First-principles data

Formula, Case, Method, Remark, Thermodynamic charge transition level ε(+2/0) above the valence-band maximum of bixbyite In2O3 [eV]
an O vacancy near the interface of amorphous Al2O3 on bixbyite In2O3(001), 0.0 Å into the amorphous Al2O3 from interface 2, DFT-r2SCAN, one site in one model; one charge is only metastable; the defect moves or rebonds away from this site; includes a wider rearrangement of the stack; a lower structure may be missing; the same calculation in HSE06 missed its lab check, 1.90